Simulation summary

compound; system; functional; remark; initial-state N 1s core-level binding energy shift relative to the pristine crystal for an atom 3.2 Å from the defect center [eV]; initial-state N 1s core-level binding energy shift relative to the pristine crystal for an atom 3.4 Å from the defect center [eV]; initial-state N 1s core-level binding-energy shift relative to the perfect crystal (single atom 4.1 Å from the defect center, lower value of the 2 inequivalent sites at that distance) [eV]; N 1s BE shift vs. defect-free bulk in the initial-state approximation (single atom 4.1 Å from the defect centre, higher-valued of 2 environments at this distance) [eV]
beta-silicon nitride; carbon-hydrogen pair (C_Si–H_i), defect charge of -3; r²SCAN; such values missed their lab check; -1.60; -1.31; -2.23; -2.03